Simulation summary

gaseous SnH(vinyl), name: hydrido(vinyl)tin
functional: ωB97M-V//ωB97X-D3(BJ)
remark: not checked against measurements
first vertical ionization energy: 8.44 eV
adiabatic IP (cation undergoes rearrangement): 6.59 eV
vertical first electron affinity: 0.96 eV
EA (adiabatic): 1.06 eV
vertical detachment energy of the anion: 1.05 eV

gas-phase dissociative ionization e⁻ + SiH3(hmds) → SiH2(hmds) + H⁺ + 2 e⁻, hmds: bis(trimethylsilyl)amido
functional: r2SCAN-D4//ωB97X-D3(BJ)
remark: not checked against measurements
thermochemical onset at 0 K: 17.26 eV

amorphous Si3N4 with 4.3 NH2 and 4.3 NH per nm², reaction WCl5 → WCl5* (in which the surface's Si-N bond parts), 1.16 nm² cell, gas at 10 Pa
functional: transition-state theory on rev-vdW-DF2//r2SCAN+rVV10
remark: this method missed its lab check on sticking probabilities; includes a surface proton's move; its edge-sharing tetrahedra may be unusually reactive; one patch of a glass that a learned potential made; the product can fall back, so it assumes a further step that takes 1 s; the slab has a lower form; with estimated vibrations
log10 of the net turnover frequency in s⁻¹ at 150 °C, neglecting competing reactions: -6.3
log10 of the net turnover frequency in s⁻¹ at 250 °C, neglecting competing reactions: -5.2
log10 of the net turnover frequency in s⁻¹ at 350 °C, neglecting competing reactions: -4.4
log10 of the net turnover frequency in s⁻¹ at 450 °C, neglecting competing reactions: -4.8

amorphous indium zinc oxide with an atomic In:Zn ratio of 1:1, O atom (bonded to 4 Zn; 3.84 Å from the defect) at interstitial H (charge +1; as a hydroxyl; nearest metals Zn at 2.5 Å, Zn at 2.6 Å, Zn at 2.6 Å, Zn at 2.7 Å and Zn at 2.7 Å)
functional: HSE06 on r2SCAN geometries
remark: such values missed their lab check; a learned potential made the glass; the structure isn't a minimum in HSE06; includes a lasting rearrangement of the glass
¹⁷O quadrupolar coupling constant C_Q: 0.97 MHz